First-principles data

| formula | case | functional | remark | energy of the transition state relative to the gas-phase reactant [eV] |
|---|---|---|---|---|
| reaction Ru(chd)(CO)3* → Ru(cyclo[CH2CHCHCHCHCH])(CO)3* + H* on Ru(10-15) precovered with 5.9 O per nm² | 1.69 nm² cell, chd: 1,3-cyclohexadiene | rev-vdW-DF2 | this method missed its lab check on clean surfaces' barriers; the layer rearranges into a higher form than its reference, and a lower one may exist; the search may have missed a lower arrangement of the layer | -1.30 |
| reaction ScCp2Cl* → Sc(cyclo[CCHCHCHCH])CpCl* + H* on Al/Sc-terminated Al3Sc(111) precovered with 15.3 Al per nm² | surface cell area 2.03 nm² | RPBE//rev-vdW-DF2 | the surface itself rearranges | 1.06 |